Calculations on Si on Hf's site next to Si on Hf's site in monoclinic HfO2 (P21/c) (charge +1, spin 1/2, about C1 symmetry, nucleus: O with 3 Hf at 2.02 to 2.17 Å, 4.8 Å from the atom with the most spin) with DD-PBE0 on HSE06 geometries (remark: the sign means little, as η is near 1) yield a ¹⁷O quadrupole coupling constant of -0.60 MHz. Calculations on the point defect Pb(Zr) in monoclinic ZrO2 (charge +1, spin 1/2, about C1 symmetry, nucleus: O with 3 Zr at 2.06 to 2.14 Å, 4.94 Å from the atom with the most spin) with r2SCAN on HSE06 geometries yield a ¹⁷O quadrupole coupling constant of 0.79 MHz and a ∫(ρ↑ − ρ↓) dV over the atom's Voronoi cell of 0.034 electrons. With r2SCAN on HSE06 geometries, we obtain for Si on Al's site next to a vacancy of O in theta-Al2O3 (C2/m) (charge 0, spin 1/2, on the Al site with 4 O at a mean 1.77 Å and the O site with 3 Al at a mean 1.79 Å, about C1 symmetry, nucleus: O with 1 Si at 1.75 Å and 3 Al at 1.94 to 2.10 Å, 4.46 Å from the atom with the most spin) a ¹⁷O quadrupole coupling constant of -2.73 MHz and a ∫(ρ↑ − ρ↓) dV over the atom's Voronoi cell of 0.036 electrons.